- AuMn2Rh (Pmmm, orthorhombic): r2SCAN meta-GGA number of 3d electrons per manganese atom in filled states 5.5, centroid of the occupied Mn 3d PDOS (EF = 0) -3.61 eV, number of 4d electrons per rhodium atom in filled states 8.6, centroid of the occupied Rh 4d PDOS (EF = 0) -2.72 eV, number of 5d electrons per gold atom in filled states 9.7, centroid of the occupied Au 5d PDOS (EF = 0) -5.58 eV
- ordered Sr0.5Ca0.5LaTe2 (P2/m, monoclinic): r²SCAN+rVV10 number of 5d electrons per lanthanum atom in filled states 2.2, number of 4f electrons per lanthanum atom in filled states 0.2, centroid of the occupied La 4f PDOS (EF = 0) -2.43 eV, number of 5s electrons per tellurium atom in filled states 1.7, centroid of the occupied Te 5s PDOS (EF = 0) -12.18 eV, number of 5p electrons per tellurium atom in filled states 4.8
- La2Pd3CuP4 (P-4m2): r2SCAN meta-GGA number of 3d electrons per copper atom in filled states 9.7, centroid of the occupied Cu 3d PDOS (EF = 0) -3.28 eV, number of 3p electrons per phosphorus atom in filled states 3.7, centroid of the occupied P 3p PDOS (EF = 0) -4.03 eV
- Cr3MgO9 (Cc, monoclinic): r²SCAN+U number of 3d electrons per chromium atom in filled states 3.9, DOS-weighted average of E − E_VBM over occupied Cr 3d states -4.84 eV, number of 2p electrons per oxygen atom in filled states 4.7, DOS-weighted average of E − E_VBM over occupied O 2p states -3.78 eV
- ScNi2Al2 (P4/nmm): r2SCAN meta-GGA number of 3d electrons per scandium atom in filled states 1.8, centroid of the occupied Sc 3d PDOS (EF = 0) -2.01 eV, number of 3d electrons per nickel atom in filled states 8.9, centroid of the occupied Ni 3d PDOS (EF = 0) -2.18 eV, number of 3p electrons per aluminum atom in filled states 2.5, centroid of the occupied Al 3p PDOS (EF = 0) -3.24 eV
- YRuGa4 (Pmma): r2SCAN meta-GGA number of 4d electrons per yttrium atom in filled states 2.1, centroid of the occupied Y 4d PDOS (EF = 0) -2.54 eV, number of 4d electrons per ruthenium atom in filled states 7.5, centroid of the occupied Ru 4d PDOS (EF = 0) -2.46 eV, number of 4s electrons per gallium atom in filled states 1.0, centroid of the occupied Ga 4s PDOS (EF = 0) -6.60 eV
- NdPdSb2 (P4/nmm, tetragonal): r2SCAN meta-GGA number of 5d electrons per neodymium atom in filled states 2.2, centroid of the occupied Nd 5d PDOS (EF = 0) -2.47 eV, number of 4d electrons per palladium atom in filled states 9.4, centroid of the occupied Pd 4d PDOS (EF = 0) -3.23 eV, number of 5s electrons per antimony atom in filled states 1.6, centroid of the occupied Sb 5s PDOS (EF = 0) -9.50 eV
- Ag2Al3Y2 (Cmcm, orthorhombic): r2SCAN meta-GGA number of 4d electrons per yttrium atom in filled states 2.1, centroid of the occupied Y 4d PDOS (EF = 0) -1.79 eV, number of 4d electrons per silver atom in filled states 9.7, centroid of the occupied Ag 4d PDOS (EF = 0) -5.34 eV, number of 3p electrons per aluminum atom in filled states 2.5, centroid of the occupied Al 3p PDOS (EF = 0) -2.23 eV